DFT results

BaAgCr2O8 in P-1, triclinic / r²SCAN / bulk modulus 49 GPa
FeScIn2O6 in R3, rhombohedral / r2SCAN+U / nearest-neighbour bond length d(Fe–O) 1.99 Å / nearest-neighbour bond length d(Sc–O) 2.05 Å / nearest-neighbour bond length d(In–O) 2.12 Å
CaMgCo2F8 in Cmmm / r2SCAN+U / G 32.5 GPa / E 87.8 GPa / negative ratio of transverse to axial strain 0.35 / ρ 3.72 g cm⁻³ / incompressibility K 97.9 GPa / universal anisotropy 4.5
LiLuCu2As2 in P-3m1, trigonal / r²SCAN / interband contribution to ε_2 at 0.5 eV 0.68 / interband contribution to ε_2 at 0.75 eV 4.4 / interband contribution to ε_2 at 1 eV 12 / interband contribution to ε_2 at 1.25 eV 14 / interband contribution to ε_2 at 1.5 eV 17 / interband contribution to ε_2 at 2 eV 18